Calculated properties

1. vapor-phase SiH4 addition to WO2Cl2 producing WO(SiH3)(OH)Cl2: ωB97M-V//ωB97X-D3(BJ) (remark: not checked against measurements) activation enthalpy at 298 K (from separated reactants, singlet path) 164.2 kJ/mol